{"formula": "elemental silicon", "case": "boron–sulfur complex (B_Si–S_Si), charge 0, spin 1/2, about C3v symmetry, nucleus: Si with 1 B at 2.02 Å and 3 Si at 2.36 to 2.38 Å, 2.02 Å from the atom with the most spin, mean of 3 alike", "xc": "HSE", "remark": "probably depends on the cell's size; the isotropic part lacks core polarization", "Si-29 contact hyperfine constant [MHz]": 16.9, "silicon-29 dipolar hyperfine coupling constant (A∥ − A_iso)/2 [MHz]": 0.32}
{"formula": "wurtzite GaN with Sc on 50% of the cation sites, with the dopants confined to every second basal plane", "case": "stress-free, Ga24Sc24N48 cell", "xc": "GGA-PBEsol", "remark": "not checked against measurements", "thickness-extensional coupling factor squared, k_t² [%]": 10.0}
{"formula": "free-standing HfO2 slab (parent phase: monoclinic P21/c, orientation: (001), cation layers: 6)", "case": "surface excess of 2 O per 26 Å² on each side, as peroxo species", "xc": "LDA on r2SCAN+rVV10 geometries", "remark": "not checked against measurements", "surface energy (mean of both faces, relative to the crystal and free O2 at 0 K) [J/m²]": 1.85, "energy with respect to the bulk monoclinic (P21/c) phase and isolated O2 at 0 K [meV per cation]": 506.9, "adsorption energy per O atom as peroxide, relative to the bare film and O2 (negative if favorable) [eV]": -0.115, "magnitude of the vacuum potential step across the slab [eV]": 0.00}
{"formula": "4H-carborundum", "sg": "P6_3mc", "case": "carbon-site niobium, 4H structure, niobium relaxes away from the quasi-cubic carbon site, net charge +1, 1 × 10^20 defects/cm^3, ignoring scattering by free carriers", "xc": "r2SCAN + T-matrix and Boltzmann transport", "remark": "this method missed its lab check on dopants that give free carriers; the defect's scattering is probably a little low", "phonon thermal conductivity normal to the c-axis at 300 K [W m⁻¹ K⁻¹]": 136, "lattice thermal conductivity along the c axis at 300 K [W m⁻¹ K⁻¹]": 125}
{"formula": "Al3Sc", "sg": "Pm-3m", "case": "free-standing 0.72 nm thick (110) film, 5 atomic layers, both faces Al-terminated, with 4.2 N atoms/nm² adsorbed in an ordered layer on the top face, 300 K, current along [001]", "xc": "r²SCAN", "remark": "not checked against measurements", "ballistic conductance per width G/W at -0.2 eV relative to the Fermi level [G₀/nm]": 5.50, "ballistic conductance per width G/W at -0.1 eV relative to the Fermi level [G₀/nm]": 5.20, "ballistic conductance per width G/W at +0.1 eV relative to the Fermi level [G₀/nm]": 3.55, "ballistic conductance per width G/W at +0.2 eV relative to the Fermi level [G₀/nm]": 3.36}
{"formula": "ion-pair production in the gas phase (e + IrF(CO) → Ir(CO)⁺ + F⁻ + e)", "xc": "PBE0-D3(BJ)//ωB97X-D3(BJ)", "remark": "not checked against measurements", "thermochemical onset at 0 K [eV]": 9.53}
{"formula": "Cu_3 on α-cristobalite SiO2(101) with 4.9 F/nm²", "case": "lowest-energy structure found, unreacted with the surface", "xc": "rev-vdW-DF2", "remark": "the same calculation in r2SCAN+rVV10 missed its lab check", "−E_form per atom of the adsorbed cluster, relative to isolated adatoms (positive = stable) [eV]": 1.23, "binding energy of one atom to the rest of the adsorbed cluster, relative to an isolated adatom (positive if bound) [eV]": 1.37, "E_form per atom (vs. bulk metal) [eV]": 2.23, "E_b/n relative to isolated gas-phase atoms (positive = bound) [eV]": 1.37}
{"formula": "one Sn atom on free-standing monolayer GaS with one S vacancy in the upper face", "xc": "r2SCAN+rVV10", "remark": "this method missed its lab check", "binding energy at the global-minimum site with respect to the free atom, positive if bound [eV]": 2.60, "transition-state energy relative to the isolated atom, for passage through the sheet [eV]": 0.31, "E_f at the lowest-energy site (μ_Sn = bulk Sn) [eV]": 0.79, "relative energy of the pass-through transition state (zero: Sn atom in its bulk) [eV]": 3.70, "lowest-energy-site energy with respect to an adatom on the pristine monolayer [eV]": -1.78, "energy relative to an adatom on the pristine sheet at the transition state for passing through [eV]": 1.13}
{"formula": "gaseous Mo(SiHCl2)Cl3", "xc": "ωB97M-V//ωB97X-D3(BJ)", "2S + 1 of the lowest-energy spin state": 3}
{"formula": "aluminium nitride", "case": "nickel at an interstitial site, at the energy minimum of the migration path", "xc": "r²SCAN", "remark": "not checked against measurements", "relaxation volume (charge state +2, electron reservoir at the VBM) [Å^3]": 8.3, "relaxation volume of the defect with charge +2, electron chemical potential at the CBM [Å^3]": 21.8}
{"formula": "clean W(110) surface", "case": "Ga atom (in CH3Ga; bonded to C, and to 4 W of the surface) of reacted GaMe3 (split into CH3Ga (on W) and 2 × CH3 (on W)), adsorbed at an areal density of 0.88/nm²", "xc": "r2SCAN+rVV10", "remark": "other products may be lower", "Ga-C bond distance [Å]": 1.96, "minimum Ga–W bond distance to the substrate [Å]": 2.57, "longest adsorbate–surface Ga–W bond [Å]": 3.06, "height above the topmost non-hydrogen atom of the adsorbate-free surface [Å]": 2.0}
{"formula": "gaseous CuCp(NMe3)", "case": "name: (cyclopentadienyl)(trimethylamine)copper", "xc": "ωB97X-D3(BJ)", "shortest central atom–ligand distance d(Cu–C) [Å]": 2.216, "longest centre–ligand distance r_max(Cu–C) [Å]": 2.239, "Cu–N distance [Å]": 1.989, "angle between the Cu–Cp centroid vector and the Cu–N bond [°]": 178}